Computed values

At the HSE06 on r2SCAN geometries level, an O atom (bonded to 3 In; 2.77 Å from the defect) at an O vacancy holding two H (charge 0; as two H on metals; the missing O was bonded to 2 Ga; nearest metals Ga at 1.7 Å, Ga at 1.9 Å, Ga at 2.6 Å, In at 3.4 Å and In at 3.5 Å) in amorphous In-Ga-O with In:Ga = 1:2 (remark: such values missed their lab check; a learned potential made the glass; includes a lasting rearrangement of the glass) shows a C_Q(¹⁷O) of 5.69 MHz.

According to LAK on r2SCAN geometries, an O atom (bonded to 2 In and 1 Ga; 2.41 Å from the defect) at an O vacancy holding one H (charge +1; as H on metal; the missing O was bonded to 3 In and 1 Zn; nearest metals In at 2.1 Å, In at 2.2 Å, Zn at 2.2 Å, In at 2.4 Å and Ga at 2.9 Å) in amorphous In-Ga-Zn oxide (In:Ga:Zn = 3:1:1) (remark: such values missed their lab check; a learned potential made the glass) has a C_Q(¹⁷O) of 5.97 MHz.

According to LAK on r2SCAN geometries, an O atom (of a hydroxyl; neighbours Ga at 1.85 Å (which has 4 O), Zn at 1.97 Å (4 O); H at 0.996 Å; 1.0 Å from the defect) at interstitial H (charge -1; as a hydroxyl; nearest metals Ga at 2.3 Å, Zn at 2.5 Å, Ga at 2.5 Å, Ga at 2.8 Å and Zn at 3.0 Å) in amorphous In-Ga-Zn oxide (In:Ga:Zn = 1:1:2) (remark: such values missed their lab check; a learned potential made the glass; metals trap two of the electrons, and in HSE06 such forms are almost never as stable as charge +1; includes a lasting rearrangement of the glass) has a C_Q(¹⁷O) of 5.73 MHz and a η_Q of 0.60.

According to LAK on r2SCAN geometries, an O atom (bonded to 2 In and 2 Ga; 3.89 Å from the defect) at an O vacancy (charge +2; the missing O was bonded to 3 In and 1 Ga; nearest metals In at 2.3 Å, Ga at 2.4 Å, In at 2.5 Å, In at 3.2 Å and Ga at 3.5 Å) in amorphous In-Ga-O with In:Ga = 2:1 (remark: such values missed their lab check; a learned potential made the glass) has a C_Q(¹⁷O) of 2.91 MHz.

At the HSE06 on r2SCAN geometries level, an O atom (bonded to 1 In and 2 Ga; 2.72 Å from the defect) at an O vacancy with one H 2.5 Å away (charge -1; as H on metal; the missing O was bonded to 3 In; the metals nearest to the vacant site are In at 1.6 Å, In at 1.9 Å, In at 2.2 Å, Ga at 3.2 Å and In at 3.5 Å) in amorphous In-Ga oxide (In:Ga = 1:1) (remark: such values missed their lab check; a learned potential made the glass; metals trap two of the electrons, and in HSE06 such forms are almost never as stable as charge +1) shows a C_Q(¹⁷O) of 6.69 MHz.

At the DFT-r2SCAN level, an O atom (bonded to 2 In, 1 Ga and 1 Zn; to 1 In, 1 Ga and 1 Zn without the defect; 3.96 Å from the defect) at an O vacancy with one H 2.2 Å away (charge -1; as H on metal; the missing O was bonded to 1 Ga and 2 Zn; the metals nearest to the vacant site are In at 1.6 Å, In at 1.8 Å, Ga at 2.5 Å, Zn at 2.6 Å and Zn at 3.2 Å) in a-In–Ga–Zn–O with cation ratio In:Ga:Zn = 2:1:3 (remark: such values missed their lab check; a learned potential made the glass; the structure isn't a minimum in HSE06; metals trap two of the electrons, and in HSE06 such forms are almost never as stable as charge +1; includes a lasting rearrangement of the glass) shows a C_Q(¹⁷O) of 3.25 MHz and a η_Q of 0.62.

According to DFT-r2SCAN, an O atom (neighbours Ga at 1.82 Å (which has 4 O), In at 2.10 Å (4 O), In at 2.14 Å (5 O); 2.39 Å from the defect) at an O vacancy (charge 0; the missing O was bonded to 2 In and 1 Ga; nearest metals Ga at 1.6 Å, In at 1.8 Å, In at 2.5 Å, In at 3.3 Å and In at 3.5 Å) in a-In–Ga–Zn–O with cation ratio In:Ga:Zn = 4:1:1 (remark: such values missed their lab check; a learned potential made the glass) has a C_Q(¹⁷O) of 4.80 MHz and a η_Q of 0.48.

At the DFT-r2SCAN level, an O atom (bonded to 1 In, 1 Ga and 2 Zn; 3.18 Å from the defect) at an O vacancy with one H 4.6 Å away (charge +1; as H on metal; the missing O was bonded to 1 In and 3 Zn; the metals nearest to the vacant site are Zn at 1.9 Å, Zn at 2.3 Å, In at 2.6 Å, Zn at 2.9 Å and Ga at 3.2 Å) in InGaZnO4 quenched into the amorphous state at 270 K ps⁻¹ (remark: such values missed their lab check; a learned potential made the glass; includes a lasting rearrangement of the glass) shows a C_Q(¹⁷O) of 2.64 MHz and a η_Q of 0.75.

At the HSE06 on r2SCAN geometries level, an O atom (bonded to 2 Ga and 2 Zn; 3.19 Å from the defect) at interstitial H (charge -1; as a hydroxyl; nearest metals Zn at 2.2 Å, Zn at 2.4 Å, Zn at 2.4 Å, Zn at 2.4 Å and Zn at 2.7 Å) in amorphous Ga-Zn oxide (Ga:Zn = 1:2) (remark: such values missed their lab check; a learned potential made the glass; metals trap two of the electrons, and in HSE06 such forms are almost never as stable as charge +1; includes a lasting rearrangement of the glass; the sign means little, as η is near 1) shows a C_Q(¹⁷O) of -3.56 MHz.

At the LAK on r2SCAN geometries level, an O atom (bonded to 1 In and 3 Zn; 3.44 Å from the defect) at interstitial H (charge -1; as H on metal; nearest metals Zn at 1.9 Å, In at 2.0 Å, Zn at 2.1 Å, Zn at 2.8 Å and In at 3.3 Å) in amorphous In-Zn oxide (In:Zn = 2:1) (remark: such values missed their lab check; a learned potential made the glass; usually not the lowest form at this charge) shows a C_Q(¹⁷O) of 2.52 MHz.

According to LAK on r2SCAN geometries, an O atom (bonded to 1 In and 2 Ga; 2.23 Å from the defect) at interstitial H (charge -1; as a hydroxyl; nearest metals Ga at 2.4 Å, Ga at 2.5 Å, In at 3.1 Å, Ga at 3.3 Å and Ga at 3.3 Å) in a-In–Ga–Zn–O with cation ratio In:Ga:Zn = 1:2:1 (remark: such values missed their lab check; a learned potential made the glass; metals trap two of the electrons, and in HSE06 such forms are almost never as stable as charge +1; includes a lasting rearrangement of the glass) has a C_Q(¹⁷O) of 3.34 MHz.

According to DFT-r2SCAN, an O atom (bonded to 2 Ga and 1 Zn; 2.51 Å from the defect) at an O vacancy (charge +2; the missing O was bonded to 3 Ga; nearest metals Ga at 2.2 Å, Ga at 2.5 Å, Ga at 2.6 Å, Ga at 3.1 Å and Zn at 3.1 Å) in amorphous Ga-Zn-O with Ga:Zn = 5:1 (remark: such values missed their lab check; a learned potential made the glass) has a C_Q(¹⁷O) of 6.57 MHz and a η_Q of 0.36.